DFT results

When the (100) surface plane of Co<sub>3</sub>Pt (P2<sub>1</sub>/m, no. 11) (slab: large) is calculated with RPBE, the adsorption energy of O by RPBE is -0.34 eV.
We ran r²SCAN on TiNb<sub>5</sub>C<sub>3</sub> (P31m, no. 157) and found that its density is 7.27 g/cm³, its energy above competing phases is 23 meV/atom, its cohesive energy is 7.24 eV/atom and its states at Fermi level is 0.49 per eV per atom.
We ran r²SCAN on Ta4NbRe5 (R-3m) and found that its bulk modulus is 293 GPa.
We ran r2SCAN+rVV10 on TcB6O12 (No. 2) and found that its formation energy is -2.2 eV per atom.
We ran r²SCAN on the (100) surface plane of KTl<sub>3</sub>Cr<sub>2</sub>V<sub>2</sub>Cl<sub>10</sub>F<sub>2</sub> (P1, no. 1) and found that its surface energy is 0.1 J/m².
We ran r2SCAN+rVV10 on Cs<sub>4</sub>MgCl<sub>6</sub> (R-3c, no. 167) and found that its formation energy is -2.3 eV per atom.
When the (211) surface plane of LiCuAl (Imma, no. 74) is calculated with r²SCAN, the surface energy is 1.1 J/m².
When Rh<sub>2</sub>FeGa (P2<sub>1</sub>, no. 4) is calculated with r²SCAN, the density is 9.95 g/cm³, the energy above competing phases is 185 meV/atom, the cohesive energy is 4.96 eV/atom and the states at Fermi level is 0.49 per eV per atom.
We ran r²SCAN on YTh2C6 (C2/c) and found that its shear modulus is 48 GPa and its Young's modulus is 126 GPa.
We ran HSE06+D3 on SrLaPTe (P4/nmm, no. 129) and found that its theoretical band gap is 0.6 eV.
When Pb2ZrTiO6 (P4mm) is calculated with HSE, the net magnetic moment is 0.0 μB per atom.
We ran r²SCAN on a neutral Tl vacancy in TlAgZn<sub>2</sub>Se<sub>4</sub> (I-42m, no. 121) and found that its change of the net moment by a vacancy is 1.44 μB.
When Hf<sub>2</sub>TeS<sub>3</sub> (R-3m, no. 166) is calculated with r2SCAN+rVV10, the volume is 25 Å³ per atom.
When CaCu<sub>2</sub>O<sub>2</sub> (I4<sub>1</sub>/amd, no. 141) is calculated with r²SCAN, the electronic permittivity by r2SCAN is 6.05.
We ran r²SCAN on Zr3Re10N20 (Pnnm) and found that its shear modulus is 137 GPa and its Young's modulus is 344 GPa.
We ran r2SCAN+rVV10 on CaSnTe2 (R-3m) and found that its shear modulus is 26 GPa and its Young's modulus is 65 GPa.